[r2SCAN+U] Sr7Cu8VO16 in #44: formation energy from the elements = -1.90 eV atom⁻¹
[r²SCAN] Cs3AuSn4 in #59: formation energy from the elements = -0.43 eV atom⁻¹
[r2SCAN+D4] lanthanum oxytelluride in #139: formation energy from the elements = -3.34 eV atom⁻¹
[r2SCAN+rVV10] V4SiSe4S4 in F-43m: formation energy from the elements = -1.00 eV atom⁻¹